First-principles data

Br8 La1 Mn1 Tl2 (P-1) was studied in r²SCAN+U+rVV10, where its enthalpy of formation equals -1.32 eV per atom. Cs2 F5 O1 Rb1 V1 (I4mm) was studied in r²SCAN+U, where its enthalpy of formation equals -3.04 eV per atom. Within r²SCAN, P4 Rh6 Sc1 (P-6) is found to have an enthalpy of formation of -0.95 eV per atom. Within r²SCAN, Ba2 Ge3 Pd5 (Ibam) is found to have an enthalpy of formation of -0.65 eV per atom. Within r²SCAN, DyRhSn (P-62m) is found to have an enthalpy of formation of -0.97 eV per atom. Au2 Cl2 Se1 (P-1) was studied in r²SCAN+rVV10, where its enthalpy of formation equals -0.33 eV per atom. Cr2 Pu5 S12 (C2/m) was studied in r²SCAN, where its enthalpy of formation equals -1.71 eV per atom. Within r²SCAN, La2Mg15Zn2 (R-3m) is found to have an enthalpy of formation of -0.07 eV per atom. Al7 Si5 U4 (I4/mmm) was studied in r²SCAN, where its enthalpy of formation equals -0.32 eV per atom. Within r²SCAN, Al5 Pt3 Y1 (Pnma) is found to have an enthalpy of formation of -1.10 eV per atom. Within r²SCAN, In3 Rh1 Sc3 Sn2 (P-62m) is found to have an enthalpy of formation of -0.60 eV per atom. Cu1 O4 Pd1 Sr2 (P4/mmm) was studied in r²SCAN, where its enthalpy of formation equals -1.88 eV per atom. As2 Nb1 O8 Tl1 (P-3m1) was studied in r²SCAN, where its enthalpy of formation equals -1.72 eV per atom. Within r²SCAN, Ca3 Mg2 Pt3 (P63/mcm) is found to have an enthalpy of formation of -0.82 eV per atom. Al4 Ni15 V1 (P4/mmm) was studied in r²SCAN, where its enthalpy of formation equals -0.40 eV per atom. RbPbSmBr6 (P-31c) was studied in r²SCAN+rVV10, where its enthalpy of formation equals -1.74 eV per atom. Within r²SCAN+rVV10, As2 La1 Y1 (P4/mmm) is found to have an enthalpy of formation of -1.78 eV per atom. Within r²SCAN, kasolite (PbUSiO6·H2O) is found to have an enthalpy of formation of -2.35 eV per atom. SrPtNpO6 (P-31c) was studied in r²SCAN, where its enthalpy of formation equals -2.34 eV per atom. Co1 Ge4 La2 Pd3 (P4mm) was studied in r²SCAN, where its enthalpy of formation equals -0.78 eV per atom. Within r²SCAN+rVV10, At6 Gd1 Na3 (C2) is found to have an enthalpy of formation of -1.27 eV per atom. Within r²SCAN, Al5 Ru1 Zr1 (P4/mmm) is found to have an enthalpy of formation of -0.59 eV per atom. Within r²SCAN+rVV10, C21H13N3O2 (P-1) is found to have an enthalpy of formation of -0.03 eV per atom. Within r²SCAN, Li6 O6 Te1 (R-3) is found to have an enthalpy of formation of -1.96 eV per atom. Ba1 Bi2 Pt1 (Cmcm) was studied in r²SCAN+rVV10, where its enthalpy of formation equals -0.76 eV per atom. O8 Pt3 Zn2 (C2/m) was studied in r²SCAN, where its enthalpy of formation equals -0.91 eV per atom. Ga1 Mn1 Ni4 (C2/m) was studied in r²SCAN, where its enthalpy of formation equals -0.22 eV per atom. ThPa2Fe (Cmcm) was studied in r²SCAN, where its enthalpy of formation equals -0.02 eV per atom. Within r²SCAN+rVV10, Cs2ThI4Br2 (C2/m) is found to have an enthalpy of formation of -1.78 eV per atom. Cl1 Eu1 O2 Sb1 (Cmcm) was studied in r²SCAN, where its enthalpy of formation equals -2.27 eV per atom. Ag8 Cr3 I2 O12 (P63/m) was studied in r²SCAN, where its enthalpy of formation equals -1.05 eV per atom. Ni3 Pd1 Pt3 (R-3) was studied in r²SCAN, where its enthalpy of formation equals -0.06 eV per atom.